Calculated properties

DFT-r2SCAN run on triclinic calcium magnesium pyrophosphate [P-1] finished: rate of change of the band gap with pressure = 47.3 meV/GPa, calculated hydrostatic deformation potential of the gap (dE_g/dlnV) = -3.39 eV, calculated change in the smallest direct energy gap per unit volumetric strain = -3.39 eV, inverse volume compressibility = 71.6 GPa
r²SCAN+rVV10 run on triclinic C12H8IN3 [P-1] finished: rate of change of the band gap with pressure = 42.7 meV/GPa, calculated hydrostatic deformation potential of the gap (dE_g/dlnV) = -0.54 eV, calculated change in the smallest direct energy gap per unit volumetric strain = -0.59 eV, inverse volume compressibility = 12.6 GPa
DFT-r2SCAN run on hexagonal Er3CoGaS7 [P6_3] (remark: 4f levels left out; 4f moments left out) finished: rate of change of the band gap with pressure = -63.0 meV/GPa, calculated hydrostatic deformation potential of the gap (dE_g/dlnV) = 4.26 eV, calculated change in the smallest direct energy gap per unit volumetric strain = 4.26 eV, logarithmic volume derivative of the magnetic moment = -0.04, inverse volume compressibility = 67.7 GPa
DFT-r2SCAN run on monoclinic BaMg2F8 [C2/m] finished: rate of change of the band gap with pressure = 13.6 meV/GPa, calculated hydrostatic deformation potential of the gap (dE_g/dlnV) = -1.04 eV, calculated change in the smallest direct energy gap per unit volumetric strain = -1.13 eV, inverse volume compressibility = 76.2 GPa